Calculations on BaCuIn5 [P4/mmm] with WC yield a cell volume per atom of 25.8 A^3/atom.